First-principles data

N2H4* dissociation to 2 NH2* on the Ru(10-15) surface covered with 8.9 NH per nm² (surface cell area 1.35 nm²) was studied in optB88-vdW//rev-vdW-DF2 (remark: the same calculation in rev-vdW-DF2 missed its lab check on clean surfaces' barriers; the layer rearranges into a higher form than its reference, and a lower one may exist; any barrier to entering the layer is left out), where its saddle-point energy with respect to the gaseous reactant equals -0.43 eV.

Within GGA-PBEsol, Pt migration by the interstitial mechanism in BN [F-43m] (path: the lowest for long-range travel, charge 0) (remark: not checked against measurements) is found to have a migration barrier of 3.86 eV, a pressure derivative of the migration barrier, dE_m/dP of -1.2 Å³, a biaxial strain sensitivity of the activation energy for migration, (001) plane, tension positive, signed minimum over orientations of -12 meV/%, a strain derivative of the migration barrier for biaxial strain in the (001) plane (tensile positive), maximum over orientations of 105 meV/%, a lowest (signed) strain coefficient of the migration energy among orientations, under uniaxial tension along [110] of -19 meV/% and a maximum strain derivative of the migration barrier over orientations, uniaxial stress along [110] (tensile strain positive) of 60 meV/%.

An O atom (bonded to 2 In and 2 Zn; 3.50 Å from the defect) at an O vacancy (charge +2; the missing O was bonded to 1 In and 3 Zn; nearest metals Zn at 1.9 Å, Zn at 2.3 Å, In at 2.3 Å, Zn at 2.6 Å and Zn at 2.9 Å) in amorphous In-Zn oxide (In:Zn = 1:2) was studied in r²SCAN (remark: such values missed their lab check; a learned potential made the glass), where its oxygen-17 quadrupolar coupling C_Q equals -1.62 MHz and its asymmetry ηQ of the quadrupole coupling tensor equals 0.87.

Within HISS, H interstitial near the interface between HfO2 and Ga-terminated GaAs(001) (2.5 Å into the GaAs from interface 2, the lower cation-terminated (001) face of GaAs against HfO2, bonded to 1 As at charge +1, bonded to 1 Ga at charge -1, Fermi level at the VBM of GaAs, against H2 molecules) (remark: one site in one model; its depth differs with its charge; not checked against measurements) is found to have a formation energy for a defect charge of -1 of 2.63 eV.